Simulation summary

ScBiAg2S4 (P2/m, monoclinic) by r²SCAN → elastic constant (C44) 30.7 GPa, elastic constant (C55) 16.8 GPa, elastic constant (C66) 9.9 GPa, elastic constant (C15) 7.6 GPa, elastic constant (C25) 4.2 GPa, elastic constant (C35) -11.9 GPa